Calculated properties

Within r²SCAN+U, Mn2CrP3O12 [C2/c, #15] is found to have a site moments (Cr) of 2.49 μB.
Within r2SCAN meta-GGA, Ga3Ag5Ba2 [P-4m2, #115] (remark: metallic, and in good metals electrons carry most of the heat) is found to have a bulk over shear modulus of 3.02, a longitudinal sound speed of 3.31 km/s, a transverse sound speed of 1.58 km/s, a mean sound speed of 1.78 km/s, a Debye temperature of 185 K and a minimum lattice thermal conductivity of 0.44 W/(m K).
CoGeOS [P2_1/m, #11] was studied in r²SCAN+rVV10, where its electron mass (along b) equals 1.2 m_e and its electron mass (along a) equals 1.3 m_e.
SrRh2Se4O12 [P2/m, #10] was studied in r2SCAN meta-GGA, where its mean Bader charge (Sr) equals 1.71 e, its mean Bader charge (Rh) equals 1.45 e, its mean Bader charge (Se) equals 2.06 e and its mean Bader charge (O) equals -1.07 e.
Within r2SCAN meta-GGA, PdNaRb2F6 [I4/mmm, #139] is found to have a hole mass (in the ab plane) of 35 m_e and a hole mass (along c) of 6.9 m_e.
SnO [Pca2_1, #29] was studied in r²SCAN+rVV10, where its electron mass (along c) equals 0.42 m_e, its electron mass (along a) equals 0.60 m_e and its electron mass (along b) equals 0.63 m_e.
Within r2SCAN meta-GGA, h-RuZrP is found to have a unscreened plasma energy of free electrons of 2.91 eV, a least unscreened plasma energy over polarisations of 2.02 eV, a lowest plasmon of 20.88 eV, a sunlight absorbed by an opaque piece of 47 %, a daylight through a 10 nm film of 18 % and a width of hyperbolic range of 0.00 eV.
Within r²SCAN+rVV10, C6H10N8S2 [C2/c, #15] is found to have a density of 1.63 g/cm³.
Within r2SCAN meta-GGA, RuTiGe [Ima2, #46] is found to have a formation energy of -0.72 eV per atom.
MnLaBaSe4 [Cmcm, #63] was studied in r²SCAN+rVV10, where its site moments (Mn) equals 3.73 μB.
Within r2SCAN meta-GGA, IrNi12Ge3 [P4/mmm, #123] (remark: metallic, and in good metals electrons carry most of the heat) is found to have a bulk over shear modulus of 2.39, a longitudinal sound speed of 5.72 km/s, a transverse sound speed of 2.96 km/s, a mean sound speed of 3.32 km/s, a Debye temperature of 441 K and a minimum lattice thermal conductivity of 1.3 W/(m K).
GaZn4Ca2Ge3 [P-4m2, #115] was studied in r2SCAN meta-GGA, where its bulk modulus equals 70 GPa.